First-principles data

DFT-PBEsol predicts that PtAu in P4/mmm has an atomic volume of 16.1 A^3/atom.
r2SCAN+rVV10 predicts that Ti4LaSr2NaO12 in P-42m has an atomic volume of 11.7 A^3/atom.
DFT (LDA) predicts that ZrGe2Si3N8 in C2/m has an atomic volume of 9.7 A^3/atom.
DFT-PBEsol predicts that Ge3Si in R-3m has an atomic volume of 22.0 A^3/atom.
DFT-PBEsol predicts that Cd4SSeTe2 in Pmm2 has an atomic volume of 30.2 A^3/atom.
DFT-PBE gives ZnSiSb2 in R3m an atomic volume of 28.6 A^3/atom.
r2SCAN+D3(BJ) gives TiPBr in P3m1 an atomic volume of 21.8 A^3/atom.
DFT-r2SCAN gives Al4PAs2Sb in P-42m an atomic volume of 23.8 A^3/atom.